First-principles data

Task: estimate the GGA-PBEsol result for single-layer α-In₂Se₃-structured Ga₂SeTe₂ with atomic planes Se/Ga/Te/Ga/Te from the bottom up (reversed form (fourfold metal above) on the polar form's lattice, polar form being the one with its fourfold metal below) (remark: not checked against measurements).
Answer: Ev vs. top-surface vacuum level -4.115 eV and conduction band edge with respect to the vacuum level above the slab -3.879 eV

Task: estimate the rev-vdW-DF2 with spin-orbit coupling result for a ZrSSe (S-Zr-Se from the bottom) on SnS₂ bilayer in AbC BcA stacking (stacking written from the bottom layer up, anion sites capitalized, lattice mismatch fully accommodated by strain) (remark: not checked against measurements).
Answer: valence band maximum at the Γ point with respect to the top-surface vacuum level -5.847 eV, wavefunction weight on layer 1 from the bottom at the valence band edge Ev 0.00 %, wavefunction weight on layer 2 from the bottom at the valence band edge Ev 100 %, E_CBM(M) − E_vac (top side) -5.555 eV, fraction of the CBM state localized on layer 1 from the bottom 55 % and fraction of the CBM state localized on layer 2 from the bottom 45 %